According to DFT-PBEsol, monoclinic Ti5NbN6 (C2/m) has a formation energy per atom of -1.80 eV per atom.

According to PET-OMAD-S (machine-learned potential), trigonal TaNbCN(11-20) surface (P3m1) (d_slab = 6.0 Å) has a surface energy of 3.17 J/m2.

At the DFT-r2SCAN level, Si_As in B1 aluminum arsenide (1 out of 27) shows a lattice constant a of 5.258 angstrom, an average bond length at the dopant site (6 nearest neighbors) of 2.631 angstrom and a ΔV_atom/V_atom of 0.027 %.

At the DFT (LDA) level, a neutral Ge-on-Si antisite (site 2 of 2) in GeSi3O8 (Immm) (48-atom cell, from the pure elements) (remark: doubtful: it includes the strain energy of another functional's geometry) shows a formation energy of 3.27 eV.

Measurements on Ag (Fm-3m) find a mean surface energy of 1.13 J/m² (solid-vapor interface). At the SCC-DFTB (tight binding) level, the (001) surface of Ag (Fm-3m) (6.2 Å film) shows a surface energy of 1.25 J/m2.

According to DFT-PBEsol, a neutral Ge interstitial in Si4GeC3 (P-43m) (32-atom cell) has a maximum atomic displacement in the host lattice of 1.732 angstrom.

At the DFT-PBE level, Ga_i⁰ in trigonal GaAl2Sb2As (P3m1) (24 atoms per supercell) shows a maximum atomic displacement in the host lattice of 0.150 angstrom.

According to DFT-PBEsol, N_i⁰ in trigonal zinc germanium nitride (ZnGeN2) (P3m1) (36 atoms per supercell) has a maximum atomic displacement in the host lattice of 0.783 angstrom.

At the LAK level, V_N⁰ (site 3 of 3) in monoclinic In2Ga2N3As (Pm) (32-atom host supercell, chemical potentials taken from the elemental phases) (remark: doubtful: it includes the strain energy of another functional's geometry) shows a formation energy of 2.43 eV.

According to DFT-PBEsol, hexagonal ZrSiC2(11-20) surface (P6_3mc) (d_slab = 4.9 Å) has a geometric slab thickness excluding atomic radii of 3.528 angstrom.

According to DFT-PBE, orthorhombic NaMgVO4 (Cmcm) has a maximum zone-centre phonon frequency ω_max of the modelled cell of 908.7 cm⁻¹.

At the DFT-r2SCAN level, a (100) slab of anhydrite II (calcium sulfate) (d_slab = 10.5 Å) shows a ⟨d_NN⟩ of 1.620 angstrom, a geometric slab thickness excluding atomic radii of 9.307 angstrom and a minimum distance between any two atoms of 1.452 angstrom.

At the DFT-r2SCAN level, rhombohedral Si9C(11-20) surface (R3m) (d_slab = 3.7 Å) shows an electron affinity of 4.58 eV.

According to PET-OMAD-S (machine-learned potential), SrPbCl4 (R-3m) has a formation energy per atom of -1.87 eV per atom.

According to MACE-MPA-0 (machine-learned potential), orthorhombic RuAsP (Pmn2_1) has a bulk modulus B of 181 GPa.

At the PBE+U level, orthorhombic MgFeF4 (Cmmm) shows a net magnetization of 0.67 μ_B/atom.

At the PW91 level, a (110) slab of barium telluride (BaTe) (t ≈ 10 Å, outermost Ba atoms replaced with Ca) shows an electron affinity of 3.08 eV.

At the DFT-PBEsol level, rhombohedral GaBSb2 (R3m) shows an electronic density of states near the Fermi level (within about 0.2 eV) of 0.065 states/eV per atom.

At the MS2 level, W_Ti in rhombohedral ordered Zr0.5Ti0.5C (R-3m) (14.3% W substitution) shows an electronic density of states near the Fermi level (within about 0.4 eV) of 0.189 states/eV per atom.

At the DFT-PBEsol level, rhombohedral ordered Cd0.5Hg0.5S0.5Te0.5 (R3m) shows a V/N of 29.7 Å3/atom.

At the DFT-PBE level, Pd_Cu in trigonal RuCu2Al6 (P-3m1) (1 out of 8) shows an electronic density of states near the Fermi level (within about 0.4 eV) of 0.383 states/eV per atom.

According to DFT-PBEsol, orthorhombic TiGeO4(010) surface (Cmmm) (d_slab = 16.3 Å) has a valence band maximum below the vacuum level of 7.68 eV.

According to PBE+D3(BJ), orthorhombic HfSiTe4 (Cmc2_1) has a formation energy per atom of -0.44 eV per atom.

At the DFT-PBEsol level, Al3GaSb4 (P-43m) shows a Hill-averaged shear modulus G_H of 29.29 GPa, a Young's modulus E in the Hill approximation of 74.30 GPa, an enthalpy of mixing ΔH_mix from the F-43m end members GaSb and AlSb of 3.158 meV/atom, a ν (Hill average) of 0.268, an empirical-model Hv of 4.423 GPa and an isotropic aggregate V_P of 4.513 km/s.

At the DFT-PBE level, the (11-20) surface of InAlN2 (P3m1) (9.9 Å film) shows a valence band maximum below the vacuum level of 5.32 eV.

At the DFT-PBEsol level, Ga2AsBi (R3m) shows a V/N of 27.2 Å3/atom.

According to DFT-r2SCAN, monoclinic TaW2Si6(100) surface (C2/m) (d_slab = 15.8 Å) has a theoretical bandgap energy of 0.00 eV.

According to HSE06+D3(BJ), V_Br⁰ in rhombohedral Mg2AsBr (R3m) (28 atoms per supercell) (remark: doubtful) has a theoretical largest gap near E_F of 0.298 eV.

Experimentally, SiO2 (amorphous) has an ionisation energy of 9.4 eV. At the DFT-r2SCAN level, a (110) slab of orthorhombic silica (SiO2) (C222_1) (d_slab = 13.2 Å) shows a valence band maximum below the vacuum level of 6.58 eV.

According to RPBE, cubic YSn3(111) surface (Pm-3m) (d_slab = 5.3 Å) (remark: doubtful) has an electron work function of 3.68 eV.

At the SCAN level, aluminum (Al) shows an electronic density of states near the Fermi level (within about 0.4 eV) of 0.374 states/eV per atom.

At the DFT-PBE level, Sb substituting for Mg in MgTe (F-43m) (6.25% Sb) shows a total magnetization of the cell of 0.996 μB and a maximum local spin moment of 0.229 μB.